substrate-free HfO₂ film with a thickness of 6 cation layers, cut parallel to the (100) plane of the polar Pca21 crystal, polarization along c, 1×2 supercell of 51 Å², unpassivated, 1 La on Hf sites and 1 F on O sites, dopants in the first subsurface cation layer
functional: r2SCAN on r2SCAN+rVV10 geometries
remark: not checked against measurements
La doping energy relative to hexagonal La₂O₃ and HF as reactants and monoclinic HfO₂ and H₂O as products: -0.405 eV per La
doping-induced change in the vacuum level difference (dopant-side surface minus opposite surface): -0.33 eV